Simulation summary

compound & symmetry & system & theory & result \\
\hline
fcc Cd & - & (001) slab, 9.0 Å film & PBE & mean NN distance 3.191 angstrom; minimum atomic pair distance r_min 3.191 angstrom \\
ordered In₀.₅Ga₀.₅Se & No. 160 & two-dimensional structure, 3 layers & PBE+D3(BJ) & mean NN distance 2.572 angstrom; distance between the outermost atomic planes 21.44 angstrom; average spacing between neighboring layers 8.157 angstrom \\